ωB97X-D3(BJ) run on pre-reaction complex of the gas-phase protolysis HfF₄ + HN(CH₃)₂ → Hf(N(CH₃)₂)F₃ + HF, singlet finished: Hf–F distance (bond broken in the reaction) = 1.93 Å, bond order (Mayer) of the Hf–F bond broken on going from reactants to products = 0.92, H–N distance (bond broken in the reaction) = 1.02 Å, bond order (Mayer) of the H–N bond broken on going from reactants to products = 0.95, Hf-N internuclear distance for the bond formed in going from reactants to products = 2.40 Å, MBO of the Hf–N bond that forms in the reaction = 0.36
ωB97X-D3(BJ) run on association complex formed by HfF₄ and SiCl(CH₃)₃ in the gas phase before they exchange ligands to yield HfClF₃ and SiF(CH₃)₃, singlet finished: Hf–F distance (bond broken in the reaction) = 1.93 Å, bond order (Mayer) of the Hf–F bond broken on going from reactants to products = 0.89, Si–Cl distance (bond broken in the reaction) = 2.14 Å, bond order (Mayer) of the Si–Cl bond broken on going from reactants to products = 0.86, Hf-Cl internuclear distance for the bond formed in going from reactants to products = 2.77 Å, MBO of the Hf–Cl bond that forms in the reaction = 0.30
ωB97X-D3(BJ) run on protolytic elimination of CH₃OH from Hf(CH₃O)₃F + HF to form Hf(CH₃O)₂F₂ in the gas phase finished: distance between the newly bonded Hf and F atoms in the first product = 1.93 Å, MBO of the newly formed Hf–F bond in product 1 = 0.93, first product's Hirshfeld charge on hafnium = 0.95 e, new H–O bond length in the second product = 0.96 Å, MBO of the newly formed H–O bond in product 2 = 0.98